First-principles data

When hexafluoroacetylacetone (enol) adsorbed on bare Pd(111) (coverage 0.95 per nm², intact) is calculated with vdW-DF2 (remark: the same calculation in r2SCAN+rVV10 missed its lab check), the adsorption energy (negative if bound) is -0.43 eV.
When Ir(acac)3 adsorbed on Ir(111) precovered with 11.2 Al per nm² (1.61 nm² cell, acac: acetylacetonate) is calculated with rev-vdW-DF2 (remark: this method missed its lab check on clean surfaces; the surface itself rearranges; the layer rearranges into a higher form than its reference, and a lower one may exist; the search may have missed a lower arrangement of the layer), the adsorption energy E$_{ads}$ (negative = bound) is -3.46 eV and the adsorption energy difference from the bare surface (positive if weaker) is -1.23 eV.
We ran ωB97M-V//r2SCAN+rVV10 on MoCl$_{5}$ adsorbate on a bare hexagonal La$_{2}$O$_{3}$(0001) slab (not dissociated, surface concentration 0.83E14 cm-2) (remark: not checked against measurements) and found that its adsorption energy (negative if bound) is -3.75 eV.
We ran r2SCAN+rVV10//rev-vdW-DF2 on AlI3 adsorbed on Al/Ni-terminated NiAl(110) precovered with 3.2 CH2CHCH2 per nm² (0.94 nm² cell) (remark: the same calculation in rev-vdW-DF2 missed its lab check on clean surfaces; the layer rearranges into a higher form than its reference, and a lower one may exist) and found that its adsorption energy E$_{ads}$ (negative = bound) is -2.09 eV.
We ran RPBE//rev-vdW-DF2 on adsorbed AlCl on θ-CuAl$_{2}$(101) with mixed Al/Cu termination (remark: the same calculation in rev-vdW-DF2 missed its lab check) and found that its adsorption energy E$_{ads}$ (negative = bound) is -1.69 eV and its formation energy relative to Al(s), HCl(g) and H$_{2}$(g) is -1.35 eV.
When Ti(N(CH3)2)2Cl2 adsorbed on Al-terminated Al3Ti(110) precovered with 8.6 Cl per nm² (A = 1.4 nm²) is calculated with optB88-vdW//rev-vdW-DF2 (remark: the same calculation in rev-vdW-DF2 missed its lab check on clean surfaces; the surface itself rearranges; may include a further rebuilding of the surface; the layer is metastable), the adsorption energy E$_{ads}$ (negative = bound) is -0.89 eV.
We ran r2SCAN+rVV10 on MeOH adsorbed on Pt(111), with a quarter layer of O in fcc hollows (2×2) (not dissociated, surface concentration 0.94E14 cm-2) (remark: not checked against measurements) and found that its adsorption energy (negative if bound) is -0.78 eV.
We ran vdW-DF2 on perfluorobutadiene adsorbate on clean Ta(110) (not dissociated, surface concentration 0.81E14 cm-2) (remark: the same calculation in r2SCAN+rVV10 missed its lab check; at best metastable, as a reacted form is lower in r2SCAN+rVV10) and found that its adsorption energy (negative if bound) is -0.36 eV.
When MoO$_{2}$Cl$_{2}$ adsorbate on an AlN(10$\bar{1}$0) slab whose top Al each carry one F and whose top N each carry one H (not dissociated, surface concentration 1.08E14 cm-2) is calculated with HSE06-D3//r2SCAN+rVV10 (remark: not checked against measurements), the adsorption energy (negative if bound) is -0.99 eV.
We ran r2SCAN+rVV10//rev-vdW-DF2 on HCN adsorbed on Al-terminated Ni2Al3(10-11) (remark: the same calculation in rev-vdW-DF2 missed its lab check) and found that its adsorption energy E$_{ads}$ (negative = bound) is -2.66 eV and its formation energy referenced to gas-phase CH$_{4}$, NH$_{3}$ and H$_{2}$ is 0.92 eV.
When CH3CH(CH3)OH adsorbed on Ru(0001) precovered with 1.9 (MeCp) per nm² (1.59 nm² cell) is calculated with rev-vdW-DF2 (remark: this method missed its lab check on clean surfaces), the adsorption energy E$_{ads}$ (negative = bound) is -0.80 eV.
We ran r2SCAN+rVV10//rev-vdW-DF2 on NiCl$_{2}$ adsorbed on Si-terminated NiSi$_{2}$(111) precovered with 15.6 Ni per nm² (A = 1.15 nm²) (remark: the same calculation in rev-vdW-DF2 missed its lab check on clean surfaces) and found that its adsorption energy E$_{ads}$ (negative = bound) is -3.50 eV.
When Mo(C$_{6}$H$_{6}$)(CO)$_{3}$ on Mo(110) with 9.1 preadsorbed O atoms per nm² (A = 1.75 nm²) is calculated with r2SCAN+rVV10//rev-vdW-DF2 (remark: the same calculation in rev-vdW-DF2 missed its lab check on clean surfaces), the adsorption energy E$_{ads}$ (negative = bound) is -4.99 eV.
When atomic N adsorbed on α-quartz SiO2(10-10) with 7.6 vicinal silanols per nm² (surface coverage 0.76 /nm²) is calculated with HSE06-D3//r2SCAN+rVV10 (remark: the same calculation in r2SCAN+rVV10 missed its lab check; at best metastable, as a reacted form is lower in r2SCAN+rVV10; a bond of the surface opens), the adsorption energy (negative if bound) is -0.27 eV and the E(adsorbate/surface) − E(surface) − ½E(N$_{2}$) is 4.64 eV.
When acetic acid adsorbed on GaN(10-10), with one F on each top Ga and one H on each top N (not dissociated, surface concentration 1.01E14 cm-2) is calculated with r2SCAN+rVV10 (remark: not checked against measurements), the adsorption energy (negative if bound) is -1.02 eV.
We ran RPBE-D3//r2SCAN+rVV10 on BCl$_{3}$ adsorbed on fluorinated α-Al$_{2}$O$_{3}$(0001) with 5.1 terminal F and 5.1 bridging F per nm² (not dissociated, surface concentration 0.73E14 cm-2) (remark: not checked against measurements; at best metastable, as a reacted form is lower in r2SCAN+rVV10) and found that its adsorption energy (negative if bound) is -0.17 eV.